Simulation summary

Calculations on ScAlN2 (space group P-4m2) (-2.4% biaxial strain in the (001) plane) with PBE0 yield a calculated band gap of 4.23 eV.

With r2SCAN, we obtain for TaRhRu2 (space group P4/mmm) a minimum optical phonon frequency ω_min at the Γ point (imaginary modes negative) of 126.4 cm^-1.

With optB88-vdW, we obtain for dolomite CaMgC2O6 (space group R-3) a mixing energy relative to CaCO3 and MgCO3 in the R-3c structure of -3.617 meV/atom.

With r2SCAN, we obtain for HfWRuC (space group P-6m2) a calculated band gap of 0.00 eV.

Calculations on LuTl3 (space group Pm-3m) with PET-OMAD-S (machine-learned potential) (remark: without LO-TO splitting) yield a maximum zone-center phonon frequency (no LO-TO splitting) of 99 cm^-1.

Calculations on CsCl-type IrAl (under 5 GPa) with PBE (remark: doubtful) yield a density of states N(E) averaged over approximately EF ± 0.2 eV of 0.271 states/eV per atom.

With PBE0@PBE, we obtain for InP (indium phosphide) ((110) in-plane biaxial strain of +2%) a calculated direct band gap of 1.645 eV. Experiment gives unstrained InP (F-43m) a band gap of 1.35 eV (300 K).

Calculations on FeSi-type ruthenium monosilicide with PET-OMAD-S (machine-learned potential) yield a shear modulus (VRH average) of 90.76 GPa, an isotropic Young's modulus in the Voigt–Reuss–Hill (VRH) scheme of 237.0 GPa, an elastic modulus C11 of 285.2 GPa, an elastic modulus C12 of 162.5 GPa, an elastic modulus C44 of 118.0 GPa and a Poisson's ratio (Voigt–Reuss–Hill average) of 0.306.